Q: What does HSE06 hybrid DFT give for MgS4 in C2?
A: The computed energy gap is 3.02 eV.

Task: estimate the r2SCAN meta-GGA result for Zr2IrCu in Fm-3m.
Answer: computed energy gap 0.00 eV